InGaAlSb3 in P3m1, no. 156, uniaxial strain ∥ [11-20]: +2.4% | MACE-MPA-0 (machine-learned potential) | strain energy E_s 3.238 meV per atom | uniaxial stress (tension positive) 1.339 GPa
W4SiGe5 in Imm2 | DFT (r2SCAN) | D_calc 9.159 g/cc | mean distance to the closest neighbouring atom 2.520 angstrom | lattice parameter a 2.650 angstrom | lattice parameter b 4.539 angstrom | unit cell dimension c 33.96 angstrom | ⟨d_NN⟩ (W site, 4-fold coordination) 2.565 angstrom